{"formula": "monoclinic In2GeSiO7", "sg": "Cm, monoclinic", "xc": "hybrid DFT (HSE06)", "theoretical band gap [eV]": 4.2}
{"formula": "antifluorite Li2Se", "xc": "PW91", "theoretical band gap [eV]": 3.0}
{"formula": "δ-MoN", "sg": "P63mc, hexagonal", "xc": "PBE+rVV10L", "theoretical band gap [eV]": 0.0, "lab value": "band gap = 0 eV (hexagonal, ordered, a metal, no gap)"}
{"formula": "trigonal ZrS2", "sg": "P-3m1, trigonal", "xc": "HSE06@PBE", "theoretical band gap [eV]": 1.6, "lab value": "band gap = 1.68 eV (C6, indirect)"}